Calculated properties

| Formula | Case | Theory | Remark | Log10 of the permeability in mol/(m s Pa) (dilute gas, 200 °C, median over 5 cells) | Log10 of the permeability in mol/(m s Pa) (dilute gas, 400 °C, median over 5 cells) | Log10 of the permeability in mol/(m s Pa) (dilute gas, 900 °C, median over 5 cells) |
|---|---|---|---|---|---|---|
| non-crystalline SiO2 of normal mass density from a bond-switching simulation | one NH3 molecule | transition-state theory on r2SCAN on r2SCAN+rVV10 geometries | not checked against measurements; the glass is a bond-switching model; uncertain by an order of magnitude or more; a real film may be far more permeable; in some cells a lower path may be missing | -23.5 | -21.1 | -18.7 |